{"compound": "a regular Si-Si bond near the interface of nitrided SiO2 on Si(001)", "system": "1.2 Å into the Si from interface 1, total charge 0, reaction: Si-Si + H2S → Si-SH + H-Si", "method": "RPBE", "remark": "one path at one site in one model; not checked against measurements", "energy of the initial state relative to the neutral site alone and H2S in the gas [eV]": 0.49, "energy of the transition state relative to the neutral site alone and H2S in the gas [eV]": 2.74, "energy of the final state relative to the neutral site alone and H2S in the gas [eV]": 1.78}